Computed values

formula, functional, remark, result
single Co adatom at a close-packed step on the Ta(110) surface, transition-state theory on RPBE with PBEsol's prefactor, "the same calculation in r2SCAN+rVV10 missed its lab check on barriers; functionals disagree on its spin; the prefactor is assumed, and may be tenfold off", per-path rate constant for interlayer exchange down the step at 25 °C 2.0 s⁻¹; per-path rate constant for interlayer exchange down the step at 100 °C 520 s⁻¹; per-path rate constant for interlayer exchange down the step at 250 °C 300000 s⁻¹; per-path rate constant for interlayer exchange down the step at 400 °C 1e+07 s⁻¹
single Mg adatom at a close-packed step on the Cu(100) surface, transition-state theory on RPBE with r2SCAN+rVV10's prefactor, "the same calculation in r2SCAN+rVV10 missed its lab check on barriers; the prefactor is assumed, and may be tenfold off", per-path rate constant for interlayer exchange down the step at 25 °C 18000 s⁻¹; per-path rate constant for interlayer exchange down the step at 100 °C 880000 s⁻¹; per-path rate constant for interlayer exchange down the step at 250 °C 7.2e+07 s⁻¹; per-path rate constant for interlayer exchange down the step at 400 °C 8.3e+08 s⁻¹
a single Pd adatom at a B step (with a triangular microfacet) of Pt(111), transition-state theory on RPBE with PBEsol's prefactor, "the same calculation in r2SCAN+rVV10 missed its lab check on barriers; the program warned about an electronic state; the prefactor is assumed, and may be tenfold off", per-path rate constant for interlayer exchange down the step at 25 °C 0.0086 s⁻¹; per-path rate constant for interlayer exchange down the step at 100 °C 6.7 s⁻¹; per-path rate constant for interlayer exchange down the step at 250 °C 13000 s⁻¹; per-path rate constant for interlayer exchange down the step at 400 °C 880000 s⁻¹
a single Zn adatom at a B step (with a triangular microfacet) of Au(111), transition-state theory on PBEsol with r2SCAN+rVV10's prefactor, "the same calculation in r2SCAN+rVV10 missed its lab check on barriers; the prefactor is assumed, and may be tenfold off", per-path rate constant for interlayer exchange down the step at 25 °C 2.2e+09 s⁻¹; per-path rate constant for interlayer exchange down the step at 100 °C 8.6e+09 s⁻¹; per-path rate constant for interlayer exchange down the step at 250 °C 4.1e+10 s⁻¹
isolated Nb adatom at the B-type step (triangular microfacet) on Rh(111), transition-state theory on r2SCAN+rVV10 with PBEsol's prefactor, "this method missed its lab check on barriers; the adatom is metastable, as it's lower once it enters or rearranges the surface; the slab's magnetism may be an artefact; the prefactor is assumed, and may be tenfold off; only a scale, as the barrier is under 3 kT", per-path rate constant for interlayer exchange down the step at 25 °C 1.2e+12 s⁻¹; per-path rate constant for interlayer exchange down the step at 100 °C 1.4e+12 s⁻¹; per-path rate constant for interlayer exchange down the step at 250 °C 1.7e+12 s⁻¹; per-path rate constant for interlayer exchange down the step at 400 °C 1.9e+12 s⁻¹
"single hafnium adatom at an A-type step, with its square microfacet, on Ru(0001)", transition-state theory on RPBE with PBEsol's prefactor, "the same calculation in r2SCAN+rVV10 missed its lab check on barriers; the prefactor is assumed, and may be tenfold off", per-path rate constant for interlayer exchange down the step at 25 °C 540000 s⁻¹; per-path rate constant for interlayer exchange down the step at 100 °C 1.1e+07 s⁻¹; per-path rate constant for interlayer exchange down the step at 250 °C 3.4e+08 s⁻¹; per-path rate constant for interlayer exchange down the step at 400 °C 2.3e+09 s⁻¹
"single manganese adatom at an A-type step, with its square microfacet, on Ag(111)", transition-state theory on r2SCAN+rVV10, "this method missed its lab check on barriers; the adatom is metastable, as it's lower once it enters or rearranges the surface; the prefactor is assumed, and may be tenfold off", per-path rate constant for interlayer exchange down the step at 25 °C 3.1e+08 s⁻¹; per-path rate constant for interlayer exchange down the step at 100 °C 1.7e+09 s⁻¹; per-path rate constant for interlayer exchange down the step at 250 °C 1.2e+10 s⁻¹; per-path rate constant for interlayer exchange down the step at 400 °C 3.7e+10 s⁻¹